Calculated properties

Compound  System  Functional  N↑ − N↓ summed over all Al atoms [electrons]  N↑ − N↓ summed over all Ga atoms [electrons]  N↑ − N↓ summed over all Mg atoms [electrons]  N↑ − N↓ summed over all N atoms [electrons]
wurtzite AlN  complex of a substitutional Ga impurity at the Al site and a substitutional Mg impurity at the Al site, charge 0, spin 1/2, about Cs symmetry  HSE06  -0.01  -0.01  0.02  0.99